{"formula": "α-tantalum hemicarbide", "sg": "P3̄m1", "case": "P_{C} defect, 1-in-9 replacement", "xc": "LDA", "remark": "doubtful: it includes the strain energy of another functional's geometry", "substitution energy [eV]": 1.75}
{"formula": "Al6P2As3Sb", "sg": "Cm", "case": "(010) surface, 12.1 Å film", "xc": "PW91", "calculated band gap [eV]": 1.46}